First-principles data

[r²SCAN with HSE06 band edges] LaB6/O-terminated diamond(111) Schottky junction (remark: this method failed its lab check): Schottky barrier height for electrons = 2.71 eV, Schottky barrier height for holes = 2.58 eV
[r²SCAN+rVV10] SrGa4(112)/Sr2ZnN2(001) stack: smallest cross-interface atomic separation = 1.98 Å, interface dipole = 2.61 eV
[r²SCAN+rVV10 with HSE06 band edges] Ni3Sn4(100) on top of Bi2Al4O9(001) (remark: this method failed a lab check: a barrier's change between two metals on one substrate): Schottky barrier height for electrons = 1.21 eV, Schottky barrier height for holes = 2.65 eV
[r²SCAN+rVV10] TaSi2(0001)/Li2Se(111) stack (remark: this method failed a lab check: work of separation): interfacial work of separation = 0.72 J m⁻²